Simulation summary

crystal  space group  functional  volume [Å^3/atom]
ordered MgS0.5Se0.5  No. 156  DFT (LDA)  24